First-principles data

With HSE06-D3(BJ)//r2SCAN+rVV10 with a ωB97M-V cluster correction, we obtain for the reaction O-SiH2(NEt2)* + H2O2 → O-SiH2(OOH)* + HNEt2 (co-reactant's ligand exchange; following O-H* + SiH2(NEt2)2 → O-SiH2(NEt2)* + HNEt2; the grafted Si is bonded to one O of the surface) on α-cristobalite SiO2(101) with 4.9 single silanols per nm² (1.63 nm² cell) (remark: not checked against measurements) an adsorption energy prior to reaction (negative values indicate binding) of -0.63 eV.
Calculations on the etch step COF2(g) → COF (on 2 Si) + F (on 1 Si) (COF2 breaking its C-F bond) on bare Si(100), with buckled dimers (p(2×2)) (1.18 nm² cell) with HSE06-D3(BJ)//r2SCAN+rVV10 (remark: not checked against measurements; the adsorbed state is a chemically bound adduct; the path starts from an adduct) yield a pre-reaction adsorption energy, negative for a bound state of -1.38 eV.